Formula; Space group; Theory; ΔEf [eV atom⁻¹]
TaNb6VSe4; I4mm; r²SCAN+D3(BJ); -0.60
YCuAs; P-6m2; RPA@r²SCAN; -1.00